Computed values

## cubic WMnNiAl in F-43m
DFT (r2SCAN) results
volume per atom: 12.6 Å³/atom

## tetragonal CsZn4BiAs2 in P4/mmm, ε_[001] = +1%, uniaxial
hybrid DFT (HSE06) results
remark: doubtful
calculated energy band gap: 0.20 eV

## tetragonal Cs3RbSe2 in P-4m2
DFT (PBEsol) results
static dielectric constant κ: 6.7

## Cu2GaAl3 in P-4m2
r²SCAN+rVV10 results
D(E) averaged from about 0.2 eV below to about 0.2 eV above E_F: 0.261 states/eV per atom

## tetragonal MgMoAu2 in P4/mmm
LAK results
Fermi-surface average of v_F: 5.700 10⁵ m/s

## rhombohedral CdAl4As4S in R3m, -1% (10-10) biaxial strain
DFT (PBEsol) results
strain energy E_s: 1.936 meV/atom
avg. in-plane stress (+ = tension): -1.351 GPa

## SO2 in P1, at 2 GPa
HSE06+D3 results
calculated energy band gap: 4.12 eV

## tetragonal Ti8Hg in I4/mmm
HSE12s results
D(E) averaged from about 0.2 eV below to about 0.2 eV above E_F: 0.669 states/eV per atom